bilayer with TiNBr on top of SnS$_2$ by r2SCAN+rVV10 with HSE06 band edges (remark: this method failed a lab check: barrier for holes) => valence band lineup (SnS$_2$ measured from TiNBr) -0.437 eV
bilayer with MoTeS on top of MoTe$_2$ by r2SCAN+rVV10 with HSE06 band edges (remark: this method failed a lab check: barrier for holes) => valence band lineup (MoTe$_2$ measured from MoTeS) 1.01 eV